Simulation summary

| Formula | Symmetry | Theory | Result |
|---|---|---|---|
| K3VSi2O7 | No. 63 | r2SCAN+U | atomic volume 13.7 Å3/atom |
| Li4Pu3SbS8 | R-3m | HSE06 | calculated electronic band gap 1.92 eV |
| C13H21NaO4 | No. 1 | r2SCAN+rVV10 | avg. Bader charge (Na) 0.89 e; avg. Bader charge (H) 0.13 e; avg. Bader charge (C) 0.12 e; avg. Bader charge (O) -1.29 e |
| Ca2CdSb2 | Pnma | r2SCAN+rVV10 | elastic stiffness C11 42.0 GPa; elastic stiffness C12 25.2 GPa; elastic stiffness C13 16.6 GPa; elastic stiffness C22 99.7 GPa; elastic stiffness C23 35.1 GPa; elastic stiffness C33 77.7 GPa |
| Bi2SnTe4 | No. 166 | r2SCAN+rVV10 | in-plane electron effective mass m*ab 0.15 m₀; electron effective mass along c 0.65 m₀ |
| CsNdSnS4 | P21/m | r2SCAN+rVV10 shifted to the HSE06 gap | zero-frequency electronic refractive index 2.20; high-frequency relative permittivity 4.84; optical constant n at 589 nm 2.30; birefringence in the long-wavelength limit 0.091; Δn(589 nm) 0.115; Abbe number 16 |
| NbNiAl | No. 74 | r2SCAN | atomic volume 14.0 Å3/atom |
| CoS6F2 | P-1 | r2SCAN+rVV10 | nearest-neighbour bond length d(Co–F) 1.92 angstrom; first-neighbor distance r(S–S) 2.05 angstrom |
| C-type VP3O9 | - | HSE06 | calculated minimum direct band gap 3.33 eV |
| Mn3NiRh4 | No. 47 | r2SCAN | free-carrier plasma frequency 4.54 eV; RMS Fermi velocity 3.47 ×10⁵ m/s; interconnect figure of merit ρλ 9.05 ×10⁻¹⁶ Ω m²; minimum plasma frequency 4.09 eV; maximum plasma frequency 4.96 eV; resistivity × MFP along the best axis 7.88 ×10⁻¹⁶ Ω m² |
| TiCuZnSn | Pmmm | r2SCAN | average interband dielectric loss factor ε″ over the 800–2500 nm band 19 |
| La3Pt2Zn9 | Immm | r2SCAN | heat of formation -0.55 eV/atom |
| LaGe3N5 | No. 19 | r2SCAN | heat of formation -0.57 eV/atom |
| Ti4Mo3Pd | No. 47 | r2SCAN | reflectivity at 450 nm 54 %; reflectivity at 550 nm 57 %; reflectivity at 633 nm 60 %; reflectivity at 650 nm 60 % |
| Li3CmAs2 | No. 164 | r2SCAN | avg. Bader charge (Li) 0.86 e; mean net atomic charge of curium from Bader analysis 1.58 e; avg. Bader charge (As) -2.07 e |
| Ba2V2O7 | P-1 | r2SCAN shifted to the HSE06 gap | E_onset (direct absorption, α = 1/μm) 5.20 eV; calculated absorption onset relative to the band gap 0.05 eV; E_onset (direct absorption, α = 10/μm) 5.31 eV; direct optical absorption coefficient α at λ = 589 nm 0.00 per μm; photovoltaic efficiency limit of a 0.5 μm film from direct optical transitions 0.0 % |